{"compound": "Ge2N2O", "space_group": "Cmc21", "system": "(010) surface, 8.8 Å film", "method": "WC", "remark": "doubtful: it includes the strain energy of another functional's geometry", "surface energy per unit area [J/m2]": 1.6}
{"compound": "AlGa2InSb2As2", "space_group": "Cm, no. 8", "method": "HSE06@PBE", "calculated band gap [eV]": 0.7}